Computed values

Formula	Space group	Theory	K0 [GPa]	measured
SrSi2	P4332	PET-OMat-S (machine-learned potential)	58	bulk modulus = 50.3 GPa (SrSi2 type)